DFT (PBEsol) predicts that Ni$_2$ZrHfSi$_4$ (space group Pm, No. 6) (+0.75% biaxial strain parallel to (001)) has a lattice constant a of 5.187 angstrom, a lattice constant b of 3.872 angstrom, a cell length c of 5.578 angstrom, a density of 7.402 g/cm3, a nearest-neighbor distance averaged over all atoms of 2.447 angstrom and a shortest center-to-vertex distance in the Si coordination polyhedron of 2.346 angstrom. DFT (PBE) predicts that Pd$_3$Ca$_2$Ge (space group R$\bar{3}$m, No. 166) has an average volume per atom of 19.2 Å³ per atom. rev-vdW-DF2 gives IrNiGeSi (space group Pm) (-0.75% biaxial strain in the (001) plane) an average volume per atom of 14.0 Å³ per atom. PBE+U gives FeBi$_2$ScO$_6$ (space group R3, No. 146) (+2% (0001) biaxial strain, out-of-plane dimension fixed) a magnetic moment of 0.50 Bohr magnetons per atom. SevenNet-l3i5 (machine-learned potential) predicts that InYTeSe (space group R3m, No. 160) has an arithmetic mean of the Voigt and Reuss shear moduli of 10.76 GPa, a Young's modulus E in the Hill approximation of 28.21 GPa, an elastic stiffness coefficient c$_{11}$ of 48.00 GPa, an elastic stiffness coefficient c$_{12}$ of 16.30 GPa, an elastic stiffness coefficient c$_{13}$ of 17.11 GPa and an elastic stiffness coefficient c$_{33}$ of 31.25 GPa. rVV10 gives Al2B2N3As (space group Pmm2) (at 8 GPa) a longest As bond length in the first coordination shell of 2.002 angstrom and a (V − V$_0$)/V$_0$ of -16.29 %. DFT (PBEsol) predicts that Ni$_9$Mo$_2$Ti (space group R3m, No. 160) (under uniaxial strain of -1% in the [0001] direction) has a N(E) within ~0.4 eV of E$_F$ of 0.902 states/eV per atom, an E(ε) − E(0) of 1.281 meV atom⁻¹ and a uniaxial stress (tension positive) of -3.421 GPa. SCAN gives MoTiN$_2$ (space group P3m1, No. 156) a N(E) within ~0.4 eV of E$_F$ of 0.383 states/eV per atom.